DFT results

[r²SCAN molecular dynamics] rearranged amorphous Si₃N₄ with F and NH, one impact of a neutral 25 eV Ne atom, 0° incidence, line of flight 1.77 Å from H located 0.7 Å above the top and 1.30 Å from N located at the top, surface temperature 0 K (remark: one trajectory, not a mean; a learned potential made the glass): maximum N recoil energy in the slab = 3.80 eV, maximum F recoil energy in the slab = 0.47 eV, maximum H recoil energy in the slab = 0.91 eV